First-principles data

harmonic transition-state theory on rev-vdW-DF2 gives the reaction Cu(cyclo[CCHCHCHCH])(P(CH3)3)* → Cu(P(CH3)3)* + cyclo[CCHCHCHCH]* on Cu(111) (remark: this method missed its lab check on barriers) a 200 °C forward rate constant, log10(k/s⁻¹) of 4.5, a 300 °C forward rate constant, log10(k/s⁻¹) of 6.1, a 400 °C forward rate constant, log10(k/s⁻¹) of 7.3 and a log10 of the backward rate constant in site⁻¹ s⁻¹ at 300 °C and unit coverages of 13.1.

harmonic transition-state theory on r2SCAN+rVV10//rev-vdW-DF2 gives splitting of CH3N(C)CHC* into CH3NC* + CHC* on the mixed aluminum/cobalt-terminated CoAl(110) surface (remark: the same calculation in rev-vdW-DF2 missed its lab check on barriers; the energy of spin polarization is rev-vdW-DF2's; the program warned about an electronic state; a much lower path may exist; the slab's lower magnetic state isn't used) a 200 °C forward rate constant, log10(k/s⁻¹) of -0.5, a 300 °C forward rate constant, log10(k/s⁻¹) of 1.9 and a 400 °C forward rate constant, log10(k/s⁻¹) of 3.6.

harmonic transition-state theory on RPBE//rev-vdW-DF2 predicts that CH2CH(C)O* + O* -> CHCH(C)O* + OH* on Rh (211) has a common logarithm of the rate constant of the forward reaction in s⁻¹ per site, at 200 °C and unit coverages of -4.3, a common logarithm of the rate constant of the forward reaction in s⁻¹ per site, at 300 °C and unit coverages of -1.3, a common logarithm of the rate constant of the forward reaction in s⁻¹ per site, at 400 °C and unit coverages of 0.9 and a log10 of the backward rate constant in site⁻¹ s⁻¹ at 300 °C and unit coverages of 0.3.

harmonic transition-state theory on optB88-vdW//rev-vdW-DF2 predicts that the reaction NH3* → NH2* + H* on Mo(110) precovered with 10.7 O per nm² (1.12 nm² cell) (remark: the same calculation in rev-vdW-DF2 missed its lab check on clean surfaces' barriers; the layer has a lower arrangement that the search missed; the barrier may be too high, as the path starts above the reactants' lowest state) has a 200 °C forward rate constant, log10(k/s⁻¹) of 0.4, a 300 °C forward rate constant, log10(k/s⁻¹) of 2.5 and a 400 °C forward rate constant, log10(k/s⁻¹) of 3.9.

harmonic transition-state theory on r2SCAN+rVV10//rev-vdW-DF2 gives IrCl3* + Zn* -> IrCl2* + ZnCl* on Ir (111) (remark: the same calculation in rev-vdW-DF2 missed its lab check on barriers; the saddle is only one stage's, and another may be higher; DFT didn't follow the whole path) a common logarithm of the rate constant of the forward reaction in s⁻¹ per site, at 200 °C and unit coverages of 11.7, a common logarithm of the rate constant of the forward reaction in s⁻¹ per site, at 300 °C and unit coverages of 11.9 and a common logarithm of the rate constant of the forward reaction in s⁻¹ per site, at 400 °C and unit coverages of 12.0.

harmonic transition-state theory on RPBE//rev-vdW-DF2 gives the reaction MoH2Cp2* + H* → MoHCp2* + H2* on Si-terminated tetragonal MoSi2(112) a common logarithm of the rate constant of the forward reaction in s⁻¹ per site, at 200 °C and unit coverages of 2.4, a common logarithm of the rate constant of the forward reaction in s⁻¹ per site, at 300 °C and unit coverages of 4.2, a common logarithm of the rate constant of the forward reaction in s⁻¹ per site, at 400 °C and unit coverages of 5.4 and a log10 of the backward rate constant in site⁻¹ s⁻¹ at 300 °C and unit coverages of 5.0.

harmonic transition-state theory on r2SCAN+rVV10//rev-vdW-DF2 gives the reaction dmbd* + O* → CH3C(CH)C(CH2)CH3* + OH* on Ru(10-11) (dmbd: 2,3-dimethylbutadiene) (remark: the same calculation in rev-vdW-DF2 missed its lab check on barriers) a common logarithm of the rate constant of the forward reaction in s⁻¹ per site, at 200 °C and unit coverages of 1.6, a common logarithm of the rate constant of the forward reaction in s⁻¹ per site, at 300 °C and unit coverages of 3.7, a common logarithm of the rate constant of the forward reaction in s⁻¹ per site, at 400 °C and unit coverages of 5.2 and a log10 of the backward rate constant in site⁻¹ s⁻¹ at 300 °C and unit coverages of 3.1.

harmonic transition-state theory on rev-vdW-DF2 predicts that the reaction IrCl(CO)3* + AlI3* → Ir(CO)3* + AlClI3* on Al/Ir-terminated IrAl(110) (remark: this method missed its lab check on barriers; the barrier may be far too high, as the path may not begin at the reactant's lowest pose; only an estimate, as no saddle converged) has a common logarithm of the rate constant of the forward reaction in s⁻¹ per site, at 200 °C and unit coverages of 5.6, a common logarithm of the rate constant of the forward reaction in s⁻¹ per site, at 300 °C and unit coverages of 7.0 and a common logarithm of the rate constant of the forward reaction in s⁻¹ per site, at 400 °C and unit coverages of 7.9.

harmonic transition-state theory on r2SCAN+rVV10//rev-vdW-DF2 gives SiBr3CH3(a) → SiBr2CH3(a) + Br(a) on the Si-terminated (112) face of the tetragonal polymorph of WSi2 (remark: the same calculation in rev-vdW-DF2 missed its lab check on barriers) a 200 °C forward rate constant, log10(k/s⁻¹) of 6.3, a 300 °C forward rate constant, log10(k/s⁻¹) of 7.4, a 400 °C forward rate constant, log10(k/s⁻¹) of 8.2, a log10 of the backward rate constant in site⁻¹ s⁻¹ at 300 °C and unit coverages of -7.2 and a log10 of the reaction probability per gas-surface collision at 300 °C of -5.1.

harmonic transition-state theory on r2SCAN+rVV10//rev-vdW-DF2 predicts that the reaction TaBr3* → TaBr2* + Br* on Si-terminated TaSi2(10-12) (remark: the same calculation in rev-vdW-DF2 missed its lab check on barriers; the surface itself rearranges) has a 200 °C forward rate constant, log10(k/s⁻¹) of 8.6, a 300 °C forward rate constant, log10(k/s⁻¹) of 9.3 and a 400 °C forward rate constant, log10(k/s⁻¹) of 9.8.

harmonic transition-state theory on r2SCAN+rVV10//rev-vdW-DF2 gives the elementary step CH3* → CH2* + H* at the Hf/N-terminated (100) surface of HfN (remark: the same calculation in rev-vdW-DF2 missed its lab check on barriers; the program warned about an electronic state) a 200 °C forward rate constant, log10(k/s⁻¹) of -2.9, a 300 °C forward rate constant, log10(k/s⁻¹) of -0.2, a 400 °C forward rate constant, log10(k/s⁻¹) of 1.6 and a log10 of the backward rate constant in site⁻¹ s⁻¹ at 300 °C and unit coverages of 4.2.

harmonic transition-state theory on RPBE//rev-vdW-DF2 gives the reaction SiBr2* → SiBr* + Br* on Si-terminated C49-TiSi2(021) (axes a < c < b) (remark: the surface itself rearranges) a 200 °C forward rate constant, log10(k/s⁻¹) of 7.7, a 300 °C forward rate constant, log10(k/s⁻¹) of 8.6, a 400 °C forward rate constant, log10(k/s⁻¹) of 9.2, a log10 of the backward rate constant in site⁻¹ s⁻¹ at 300 °C and unit coverages of 2.7 and a log10 of the reaction probability per gas-surface collision at 300 °C of 0.0.

harmonic transition-state theory on rev-vdW-DF2 predicts that the formation of TiCl3* and CH3C(CH2)CH3* from Ti(CH3C(CH2)CH3)Cl3* on the Al-terminated (110) facet of γ-phase TiAl (remark: this method missed its lab check on barriers) has a 200 °C forward rate constant, log10(k/s⁻¹) of 9.2, a 300 °C forward rate constant, log10(k/s⁻¹) of 9.9, a 400 °C forward rate constant, log10(k/s⁻¹) of 10.5 and a log10 of the backward rate constant in site⁻¹ s⁻¹ at 300 °C and unit coverages of 7.6.

harmonic transition-state theory on rev-vdW-DF2 gives chlorine abstraction from CpTiCl3* by AlH3* yielding CpTiCl2* and AlH3Cl* on the Al-terminated (110) surface of Al3Ti (remark: this method missed its lab check on barriers; only an estimate, as no saddle converged) a common logarithm of the rate constant of the forward reaction in s⁻¹ per site, at 200 °C and unit coverages of 7.0, a common logarithm of the rate constant of the forward reaction in s⁻¹ per site, at 300 °C and unit coverages of 7.9, a common logarithm of the rate constant of the forward reaction in s⁻¹ per site, at 400 °C and unit coverages of 8.6 and a log10 of the backward rate constant in site⁻¹ s⁻¹ at 300 °C and unit coverages of -0.2.

harmonic transition-state theory on RPBE//rev-vdW-DF2 predicts that the Mo(NH)Br(a) + H(a) → Mo(NH)(a) + HBr(a) step on a β-Mo2N(001) slab with both Mo and N in the terminating layer (remark: probably too high; only an estimate, as no saddle converged) has a common logarithm of the rate constant of the forward reaction in s⁻¹ per site, at 200 °C and unit coverages of -15.4, a common logarithm of the rate constant of the forward reaction in s⁻¹ per site, at 300 °C and unit coverages of -10.1 and a common logarithm of the rate constant of the forward reaction in s⁻¹ per site, at 400 °C and unit coverages of -6.4.

harmonic transition-state theory on optB88-vdW//rev-vdW-DF2 predicts that the reaction Ni(CH3CH(CH3)NCHCHNC(CH3)CH3)(iPr-dad)* → Ni(iPr-dad)* + CH3CH(CH3)NCHCHNC(CH3)CH3* on Al/Ni-terminated NiAl(110) (iPr-dad: 1,4-diisopropyl-1,4-diazabutadiene) (remark: the same calculation in rev-vdW-DF2 missed its lab check on barriers; the barrier may be far too high, as the path may not begin at the reactant's lowest pose) has a 200 °C forward rate constant, log10(k/s⁻¹) of 3.1, a 300 °C forward rate constant, log10(k/s⁻¹) of 4.7, a 400 °C forward rate constant, log10(k/s⁻¹) of 5.9 and a log10 of the backward rate constant in site⁻¹ s⁻¹ at 300 °C and unit coverages of 0.4.